Within GW (G0W0 from r2SCAN), SrLa2S2F4 (No. 139) is found to have a computed minimum direct band gap of 3.63 eV, a Z factor at the valence band edge of 0.78, a Z(CBM) of 0.81, a bandgap calculated with spin–orbit coupling (SOC) of 3.58 eV and a computed minimum direct band gap with spin-orbit coupling of 3.58 eV.